When AgCSO3F3 [R-3] is calculated with r²SCAN+rVV10, the phonon cutoff frequency is 1267 cm^-1, the highest zone-center longitudinal optical phonon frequency is 1267 cm^-1, the average phonon frequency ⟨ω⟩ is 472 cm^-1, the Debye temp. (from avg. phonon frequency) is 906 K, the maximum phonon gap width Δω_max is 223 cm^-1 and the ZPVE is 87.8 meV atom⁻¹. When CsDyZnSe3 [Cmcm] (evaluated at temperature T = 600 K) is calculated with r²SCAN+rVV10, the median mean free path of heat-carrying phonons is 6.9 nm, the κ-weighted median phonon speed is 1.5 km s⁻¹ and the thermal-conductivity-weighted median phonon lifetime is 4.8 ps. When TlHPO3 [P21/c] is calculated with DFT-r2SCAN, the phonon cutoff frequency is 2766 cm^-1, the average phonon frequency ⟨ω⟩ is 592 cm^-1, the Debye temp. (from avg. phonon frequency) is 1136 K, the maximum phonon gap width Δω_max is 1322 cm^-1, the ZPVE is 110.1 meV atom⁻¹ and the specific heat capacity at constant volume cV (T = 298 K) is 0.332 J/g·K. We ran DFT-r2SCAN on Pb2Hg4O(NO3)6 [Fd-3m] (remark: without LO-TO splitting) and found that its highest optical phonon frequency at Γ is 1421 cm^-1.